First-principles data

| compound | symmetry | system | theory | S (ne = 10¹⁹ cm⁻³, T = 600 K, τ⁻¹ ∝ DOS) [uV/K] | Seebeck coefficient α at nh = 10¹⁹ cm⁻³ and T = 600 K with relaxation time τ ∝ 1/DOS [uV/K] |
|---|---|---|---|---|---|
| RhBiTe | P2_13, no. 198 | temperature: 600, bands: hse06, doping: 19 | Boltzmann transport with scattering in proportion to the density of states (r2SCAN's bands fitted to HSE06's, with spin-orbit coupling) | 40 | 242 |
| Zn2CaAs2 | P-3m1, no. 164 | temperature: 600, bands: hse06, doping: 19 | Boltzmann transport with scattering in proportion to the density of states (r2SCAN's bands fitted to HSE06's, with spin-orbit coupling) | -331 | 214 |
| AgCuAsP3 | P2_1, no. 4 | temperature: 600, doping: 19 | scattering in proportion to the density of states in r2SCAN with spin-orbit coupling | -288 | 402 |
| Sb2Te3 | Pnma, no. 62 | temperature: 600, bands: hse06, doping: 19 | Boltzmann transport with scattering in proportion to the density of states (r2SCAN's bands fitted to HSE06's, with spin-orbit coupling) | -256 | 179 |
| Ru2GeSi | P21 | temperature: 600, bands: hse06, doping: 19 | Boltzmann transport with scattering in proportion to the density of states (r2SCAN's bands fitted to HSE06's, with spin-orbit coupling) | -144 | 424 |